Calculated properties

Crystal & Space group & Functional & Result \\
\hline
CaPt2Al2 & I4/mmm & r2SCAN meta-GGA & bandwidth of hyperbolic dispersion 0.00 eV; average interband contribution to Im(ε) in the 800–2500 nm range 35 \\
Mg8 Sr3 Zn3 & #71 & r2SCAN meta-GGA & interband contribution to ε$_2$ at 3 eV 5.6; interband contribution to ε$_2$ at 5 eV 2.1 \\
Cr1 Mg1 O7 P2 & #2 & r²SCAN+U shifted to the HSE06 gap & refractive index at 589 nm at 36° to the c axis 1.64; refractive index at 589 nm for light polarized at 37° to b 1.67; refractive index at 589 nm in a direction 36° from the a axis 1.68 \\
Ba2GeTeSe5 & Cmc21 & r²SCAN+rVV10 & volume 30.0 A^3/atom \\
Mg2Ir & Cmcm & r2SCAN meta-GGA & nearest-neighbour bond length d(Mg–Ir) 2.67 angstrom; Mg–Mg nearest-neighbor distance 2.75 angstrom \\
C11H18N6 & P-1 & HSE06 hybrid DFT & calculated E$_{gap}$ 5.85 eV \\
Ga2 Sn1 & #227 & r2SCAN meta-GGA & electric field gradient V$_{zz}$ at Ga -2.24 ×10²¹ V/m²; asymmetry parameter of the electric field gradient at Ga 0.00; Ga quadrupolar coupling magnitude 9.28 MHz; maximum gallium nuclear quadrupole resonance (NQR) frequency 4.64 MHz; electric field gradient V$_{zz}$ at Sn 0.00 ×10²¹ V/m² \\
Ir1 Pt1 V1 Zn1 & #99 & r2SCAN meta-GGA & reflectance at 450 nm 58 %; reflectance at 550 nm 60 %; reflectance at 633 nm 63 %; reflectance at 650 nm 63 % \\
Au5 Ni1 & #12 & r2SCAN meta-GGA & nearest-neighbour bond length d(Ni–Au) 2.64 angstrom; Au–Au nearest-neighbor distance 2.79 angstrom \\
Cu6ZnGe & P-6m2 & r2SCAN meta-GGA & incompressibility 148 GPa \\
WMoB2 & Pmc21 & r2SCAN meta-GGA & number of electrons in occupied 5d states per W atom 4.8; occupied W 5d band center relative to the Fermi level -4.13 eV; number of electrons in occupied 4d states per Mo atom 5.2; occupied Mo 4d band center relative to the Fermi level -3.92 eV; number of electrons in occupied 2p states per B atom 2.5; occupied B 2p band center relative to the Fermi level -5.77 eV \\
Hf3Zn2Al4 & C2/m & r2SCAN meta-GGA & plasma frequency ω$_p$ 3.88 eV; rms Fermi velocity ⟨v_F²⟩^(1/2) 6.29 ×10⁵ m/s; λ × ρ$_0$ 21.9 ×10⁻¹⁶ Ω m²; plasma frequency along the direction where it is lowest 2.51 eV; maximum plasma frequency 5.67 eV; best-axis ρλ 11.3 ×10⁻¹⁶ Ω m² \\